Computed values

Calculations on AlN [P63mc] (wurtzite structure, in shear on (10-10) along [-12-10], other stresses relaxed) with DFT-PBEsol yield a true (Cauchy) shear stress when sheared by 21% of 16.8 GPa and a true (Cauchy) shear stress when sheared by 24.5% of 16.4 GPa.

Calculations on Mo [Im-3m] (in shear on (001) along [100], other stresses relaxed) with DFT-PBEsol yield a true (Cauchy) shear stress when sheared by 1.4% of 1.52 GPa, a true (Cauchy) shear stress when sheared by 3.5% of 3.73 GPa, a true (Cauchy) shear stress when sheared by 7% of 7.47 GPa, a true (Cauchy) shear stress when sheared by 10.5% of 11.3 GPa, a true (Cauchy) shear stress when sheared by 14% of 14.9 GPa and a true (Cauchy) shear stress when sheared by 17.5% of 18.2 GPa.

With DFT-PBEsol, we obtain for TaN [P-6m2] (WC-type structure, in shear on (0001) along [2-1-10], other stresses relaxed) (remark: past the first instability in r2SCAN) a true (Cauchy) shear stress when sheared by 17.5% of 35.6 GPa, a true (Cauchy) shear stress when sheared by 21% of 38.5 GPa, a true (Cauchy) shear stress when sheared by 24.5% of 39.6 GPa, a true (Cauchy) shear stress when sheared by 26.2% of 38.8 GPa and a true (Cauchy) shear stress when sheared by 28% of 37.3 GPa.

With DFT-PBEsol, we obtain for ZrB2 [P6/mmm] (AlB2-type structure, in shear on (0001) along [1-100], other stresses relaxed) a true (Cauchy) shear stress when sheared by 21% of 41.5 GPa.